First-principles data

Q: What does r2SCAN+U and PBEsol+U give for FeMoO₇Sr₃ in No. 107?
A: The position of the strongest infrared absorption band is 599 cm^-1, the intensity of the strongest IR band is 3326 km/mol, the total infrared absorption intensity is 14262 km/mol and the highest polar LO phonon frequency is 810 cm^-1.